Simulation summary

Q: What does DFT-PBEsol give for PbMnAg2Te4 (space group I-42m)?
A: The elastic constant C13 is 40.02 GPa, the elastic constant C33 is 48.18 GPa, the elastic constant C44 is 8.67 GPa, the largest spin moment on one atom is 3.598 μB, the Poisson's ratio (Hill average) is 0.431 and the longitudinal speed of sound in a polycrystal is 2.842 km/s.

Task: estimate the AM05 result for AgCu (space group P4/mmm).
Answer: elastic constant C13 119.7 GPa, elastic constant C33 152.9 GPa, elastic constant C44 69.34 GPa, Poisson's ratio (Hill average) 0.352, longitudinal speed of sound in a polycrystal 4.368 km/s and transverse speed of sound in a polycrystal 2.085 km/s

Q: What does DFT-PBEsol give for LaCaPTe (space group R3m)?
A: The elastic constant C13 is 37.59 GPa, the elastic constant C33 is 83.08 GPa, the elastic constant C44 is 40.14 GPa, the Poisson's ratio (Hill average) is 0.251, the longitudinal speed of sound in a polycrystal is 4.506 km/s and the transverse speed of sound in a polycrystal is 2.600 km/s.

Task: estimate the DFT-PBEsol result for ZnIr2Hf (space group P4/mmm).
Answer: elastic constant C13 203.8 GPa, elastic constant C33 308.3 GPa, elastic constant C44 112.4 GPa, Drude plasma energy (mean over directions) 3.748 eV, Drude plasma energy (in the basal plane) 3.517 eV and Drude plasma energy (along c) 4.171 eV

Task: estimate the DFT-PBEsol result for CuGeAsSe (space group R3m).
Answer: elastic constant C13 43.34 GPa, elastic constant C33 134.6 GPa, elastic constant C44 28.40 GPa, Poisson's ratio (Hill average) 0.328, longitudinal speed of sound in a polycrystal 4.420 km/s and transverse speed of sound in a polycrystal 2.238 km/s

Q: What does DFT-PBEsol give for Zn2Hg2BeTe5 (space group R3m)?
A: The elastic constant C13 is 31.03 GPa, the elastic constant C33 is 91.81 GPa, the elastic constant C44 is 18.36 GPa, the Poisson's ratio (Hill average) is 0.315, the longitudinal speed of sound in a polycrystal is 3.324 km/s and the transverse speed of sound in a polycrystal is 1.727 km/s.

Q: What does DFT-PBEsol give for RbNaS (space group P-6m2)?
A: The elastic constant C13 is 5.38 GPa, the elastic constant C33 is 30.65 GPa, the elastic constant C44 is 6.42 GPa, the Poisson's ratio (Hill average) is 0.302, the longitudinal speed of sound in a polycrystal is 3.555 km/s and the transverse speed of sound in a polycrystal is 1.892 km/s.

Task: estimate the DFT-PBEsol result for Mg3Cd3S4Se2 (space group P3m1).
Answer: elastic constant C13 40.72 GPa, elastic constant C33 84.43 GPa, elastic constant C44 14.26 GPa, Poisson's ratio (Hill average) 0.367, longitudinal speed of sound in a polycrystal 4.461 km/s and transverse speed of sound in a polycrystal 2.047 km/s

Task: estimate the hybrid DFT (HSE06) result for InAgHf2 (space group P4/mmm).
Answer: elastic constant C13 91.22 GPa, elastic constant C33 143.7 GPa, elastic constant C44 67.09 GPa, Poisson's ratio (Hill average) 0.325, longitudinal speed of sound in a polycrystal 3.769 km/s and transverse speed of sound in a polycrystal 1.921 km/s

Task: estimate the DFT (LDA) result for CsLiSe (space group P4/nmm).
Answer: elastic constant C13 17.67 GPa, elastic constant C33 37.77 GPa, elastic constant C44 11.21 GPa, Poisson's ratio (Hill average) 0.254, longitudinal speed of sound in a polycrystal 3.134 km/s and transverse speed of sound in a polycrystal 1.800 km/s

Q: What does DFT-PBEsol give for InRbS2 (space group I-4m2)?
A: The elastic constant C13 is 19.62 GPa, the elastic constant C33 is 57.30 GPa, the elastic constant C44 is 17.19 GPa, the Poisson's ratio (Hill average) is 0.284, the longitudinal speed of sound in a polycrystal is 3.752 km/s and the transverse speed of sound in a polycrystal is 2.061 km/s.

Q: What does DFT (r2SCAN) give for Bi2Ca2Ba (space group P-3m1)?
A: The elastic constant C13 is 19.09 GPa, the elastic constant C33 is 40.16 GPa, the elastic constant C44 is 23.01 GPa, the Poisson's ratio (Hill average) is 0.254, the longitudinal speed of sound in a polycrystal is 3.175 km/s and the transverse speed of sound in a polycrystal is 1.823 km/s.

Task: estimate the DFT-PBEsol result for Zn2GeSiAs4 (space group I-4).
Answer: elastic constant C13 52.97 GPa, elastic constant C33 108.4 GPa, elastic constant C44 55.07 GPa, Poisson's ratio (Hill average) 0.254, longitudinal speed of sound in a polycrystal 5.032 km/s and transverse speed of sound in a polycrystal 2.890 km/s

Task: estimate the optB88-vdW result for BiLuO2I2 (space group P4mm).
Answer: elastic constant C13 14.35 GPa, elastic constant C33 30.92 GPa, elastic constant C44 11.74 GPa and Poisson's ratio (Hill average) 0.246

Task: estimate the DFT-PBEsol result for Na2CsAs (space group R3m).
Answer: elastic constant C13 2.24 GPa, elastic constant C33 21.76 GPa, elastic constant C44 2.31 GPa and Poisson's ratio (Hill average) 0.280

Q: What does DFT-PBEsol give for NiAgTe2 (space group R-3m)?
A: The elastic constant C13 is 74.66 GPa, the elastic constant C33 is 107.4 GPa, the elastic constant C44 is 32.62 GPa, the Drude plasma energy (mean over directions) is 5.978 eV, the Drude plasma energy (in the basal plane) is 6.398 eV and the Drude plasma energy (along c) is 5.034 eV.

Q: What does DFT-PBEsol give for GaAgGeSe4 (space group I-4)?
A: The elastic constant C13 is 30.94 GPa, the elastic constant C33 is 55.98 GPa, the elastic constant C44 is 28.35 GPa, the Poisson's ratio (Hill average) is 0.268, the longitudinal speed of sound in a polycrystal is 3.371 km/s and the transverse speed of sound in a polycrystal is 1.898 km/s.

Q: What does DFT-PBEsol give for Pb2H2O2ClBr (space group P3m1)?
A: The elastic constant C13 is 30.53 GPa, the elastic constant C33 is 70.19 GPa, the elastic constant C44 is 11.41 GPa, the Poisson's ratio (Hill average) is 0.368, the longitudinal speed of sound in a polycrystal is 3.082 km/s and the transverse speed of sound in a polycrystal is 1.408 km/s.

Task: estimate the DFT-PBEsol result for NbHf2As (space group P4/mmm).
Answer: elastic constant C13 88.98 GPa, elastic constant C33 238.6 GPa, elastic constant C44 80.36 GPa, Poisson's ratio (Hill average) 0.276, longitudinal speed of sound in a polycrystal 4.555 km/s and transverse speed of sound in a polycrystal 2.534 km/s

Q: What does DFT-PBEsol give for In2AsSb (space group R-3m)?
A: The elastic constant C13 is 51.55 GPa, the elastic constant C33 is 86.48 GPa, the elastic constant C44 is 36.73 GPa, the Poisson's ratio (Hill average) is 0.332, the longitudinal speed of sound in a polycrystal is 3.652 km/s and the transverse speed of sound in a polycrystal is 1.832 km/s.

Task: estimate the DFT-PBEsol result for MoSi2-type AlAu2.
Answer: elastic constant C13 142.7 GPa, elastic constant C33 218.9 GPa, elastic constant C44 49.47 GPa and Poisson's ratio (Hill average) 0.407

Task: estimate the DFT-PBEsol result for Cd5Mg2Te7 (space group R3m).
Answer: elastic constant C13 27.10 GPa, elastic constant C33 63.67 GPa, elastic constant C44 11.49 GPa, Poisson's ratio (Hill average) 0.349, longitudinal speed of sound in a polycrystal 3.307 km/s and transverse speed of sound in a polycrystal 1.592 km/s

Task: estimate the DFT-PBEsol result for RhTiZr2 (space group P4/mmm).
Answer: elastic constant C13 109.2 GPa, elastic constant C33 174.5 GPa, elastic constant C44 55.02 GPa, Drude plasma energy (mean over directions) 4.160 eV, Drude plasma energy (in the basal plane) 4.390 eV and Drude plasma energy (along c) 3.656 eV

Task: estimate the DFT-PBEsol result for Zr2CP (space group R-3m).
Answer: elastic constant C13 122.4 GPa, elastic constant C33 310.2 GPa, elastic constant C44 150.2 GPa, Poisson's ratio (Hill average) 0.233, longitudinal speed of sound in a polycrystal 7.455 km/s and transverse speed of sound in a polycrystal 4.398 km/s